Simulation summary

PCl5 (Cmm2) was studied in r2SCAN+D4, where its calculated least direct gap equals 3.08 eV. BaZn2Sb2 (Pnma, no. 62) was studied in r²SCAN, where its calculated least direct gap equals 0.10 eV. Within HSE06, HgAl2PoTe3 (Cm) is found to have a calculated least direct gap of 1.97 eV. Cs2BiInI6 (C2/m, no. 12) was studied in HSE06, where its calculated least direct gap equals 1.03 eV.